Within ωB97M-V/SMD//B3LYP-D4, the Si-N cleavage reaction in silicon nitride wet etching by aqueous H2PO4⁻ (model cluster Si(NH2)3-NHSiH3) (3 further explicit waters, etchant at 1 mol/L, associative path) (remark: this method missed its lab check) is found to have a Gibbs energy of the product complex relative to the separated reactants (25 °C) of -22.3 kJ/mol. Within ωB97M-V//ωB97X-D3(BJ), gaseous Si(OtBu) (name: (tert-butoxo)silicon) is found to have a change in the cation's energy on relaxing from the neutral's geometry of -0.49 eV and a change in the anion's energy on relaxing from the neutral's geometry of -0.14 eV.